Q: What does mTASK give for the monoclinic AgGaTe₃Zn (010) surface [Cm, No. 8] (d_slab = 8.7 Å)?
A: The calculated bandgap energy is 2.3 eV.

Task: estimate the HSE result for rhombohedral CaGa₂O₆Sn [R3̄, No. 148].
Answer: calculated bandgap energy 5.0 eV

Task: estimate the rev-vdW-DF2 result for the tetragonal Nb₅VW₄ (101) surface [P4/mmm, No. 123] (d_slab = 12.5 Å).
Answer: calculated bandgap energy 0.0 eV

Task: estimate the r²SCAN result for the tetragonal BiLaNi₂Sb (100) surface [P4/nmm, No. 129] (d_slab = 6.8 Å).
Answer: calculated bandgap energy 0.0 eV

Q: What does GGA-PBEsol give for orthorhombic CsI₃Yb [Pnma, No. 62] (remark: doubtful)?
A: The calculated bandgap energy is 1.0 eV.

Task: estimate the HSE result for the hexagonal Ni₂Si (101̄0) surface [P6̄2m, No. 189] (d_slab = 11.1 Å).
Answer: calculated bandgap energy 0.0 eV
Experiment gives bulk Ni2Si (Pnma) a band gap of 0 eV (metallic, no gap).

Q: What does HSE give for the monoclinic AlGa₂P₂Sb (010) surface [Cm, No. 8] (d_slab = 8.0 Å)?
A: The calculated bandgap energy is 1.7 eV.

Q: What does optB86b-vdW give for the orthorhombic TaW₃ (010) surface [Immm, No. 71] (d_slab = 6.7 Å)?
A: The calculated bandgap energy is 0.0 eV.